Computed values

When BiCo2F9 (space group C2) is calculated with r²SCAN+U, the incompressibility is 24 GPa.
We ran PBE on B2CFe3V3 (space group P-62m) and found that its incompressibility is 282 GPa.
We ran PBE on S4V5 (space group I4/m) and found that its incompressibility is 135 GPa.
We ran r²SCAN+rVV10 on Cl6Rb2Re (space group Fm-3m) and found that its incompressibility is 19 GPa.
When costibite (cobalt antimony sulfide) is calculated with PBE, the incompressibility is 113 GPa.
When BaMo2O6Sr (space group P4/mmm) is calculated with r2SCAN, the incompressibility is 186 GPa.
When NaCl-type mercury polonide is calculated with r²SCAN+rVV10, the incompressibility is 54 GPa.
We ran r2SCAN on GdLa2N3 (space group P-3m1) and found that its incompressibility is 139 GPa.